DFT results

a vacuum-separated HfO2 (010) slab containing 6 cation planes and constructed from the non-centrosymmetric orthorhombic structure (space group Pca2_1) (polar axis c, 2×1 cell, bare, doped with 2 N for O and 1 O vacancy per 53 Å² cell, dopants in the second cation layer at the face with the higher vacuum level before doping) was studied in r2SCAN+rVV10 (remark: not checked against measurements), where its average cation coordination of N equals 4, its average bond length around nitrogen equals 2.145 Å, its average q_Bader(N) equals -1.73 e, its distance from the O vacancy to the nearest N atom equals 2.82 Å, its d_min(N–N) equals 3.10 Å and its shortest distance from O vacancy to N equals 4.48 Å.